We ran r²SCAN on Al1 Ba1 F1 O4 Sr2 [I4/mcm] (at 300 K) and found that its frequency at which the normalised accumulated lattice thermal conductivity for 100 nm crystallites reaches 50% is 83 cm⁻¹ and its frequency at which the normalised accumulated lattice thermal conductivity for 100 nm crystallites reaches 90% is 325 cm⁻¹.

When p-type conduction in anti-K2NiF4-type Ca4Sb2O is calculated with HSE06 + spin-orbit coupling, the S (600 K, doping 1e+18 cm⁻³) is 519 μV K⁻¹, the S (600 K, doping 1e+19 cm⁻³) is 323 μV K⁻¹, the S (600 K, doping 1e+20 cm⁻³) is 146 μV K⁻¹ and the S (600 K, doping 1e+21 cm⁻³) is 43 μV K⁻¹.

We ran r²SCAN on the inner-shell 2p electrons of P atoms in Ge1 La1 Mn2 P1 [I4mm] (reference: CoP, in space group 62) and found that its core-electron binding energy (CEBE) measured from the Fermi level is 128.57 eV, its core-level binding energy shift is -0.93 eV, its initial-state contribution to the binding energy shift is -0.99 eV and its final-state contribution to the core-level shift is 0.07 eV.

When negative charge carriers (e⁻) in Cs2 F6 Si1 [Fm-3m] is calculated with r2SCAN + spin-orbit coupling, the peak relaxation-time-normalized power factor at 300 K is 3.0 ×10¹⁰ W/(m K² s), the peak relaxation-time-normalized power factor at 600 K is 8.3 ×10¹⁰ W/(m K² s) and the peak relaxation-time-normalized power factor at 900 K is 15 ×10¹⁰ W/(m K² s).

We ran r²SCAN on CaC2 [Immm] and found that its maximum polar LO phonon wavenumber is 433 cm⁻¹.

When As1 O1 Sb1 Sr4 [I4mm] (at 600 K) is calculated with r2SCAN+rVV10, the lattice thermal conductivity is 1.0 W/(m·K), the lattice thermal conductivity κ_pure of isotopically pure material is 1.0 W/(m·K), the lattice contribution to the thermal conductivity with 100 nm grains is 0.87 W/(m·K), the thermal diffusivity of the lattice is 0.74 mm²/s, the isochoric heat capacity Cv is 1.41 MJ/(m³ K) and the anharmonic phonon line width in % of frequency (heat-capacity-weighted average) is 7.2.

When negative charge carriers (e⁻) in Al2 Ca1 O4 [P6_3] is calculated with HSE06 + spin-orbit coupling, the S (300 K, doping 1e+18 cm⁻³) is -388 μV K⁻¹, the S (300 K, doping 1e+19 cm⁻³) is -199 μV K⁻¹ and the S (300 K, doping 1e+20 cm⁻³) is -60 μV K⁻¹.

We ran r²SCAN on Al2 Pd5 Y1 [I4/mmm] and found that its plasma frequency ωp is 4.1 eV, its vF,rms is 0.66 ×10⁶ m/s, its electron–phonon coupling-weighted log-average phonon energy ħω_log is 16 meV, its ħω̄_2 is 22 meV, its λ⟨(ħω)²⟩ is 62 meV² and its energy below which phonons contribute 50% of the EPC constant λ is 15 meV.